Computed values

Compound; Case; Functional; Interatomic distance R(Nb-C) for the bond cleaved during the reaction [Å]; MBO(Nb–C) for the bond broken during the reaction; Interatomic distance R(Al-H) for the bond cleaved during the reaction [Å]; MBO(Al–H) for the bond broken during the reaction; Nb-H internuclear distance for the bond formed in going from reactants to products [Å]; MBO(Nb–H) for the bond formed during the reaction
the transition state of the gas-phase ligand exchange NbH3Cp2 + AlH3 → NbH4Cp + AlH2Cp; singlet path, step 1 of 2; ωB97X-D3(BJ); 2.47; 1.29; 1.59; 0.71; 2.20; 0.24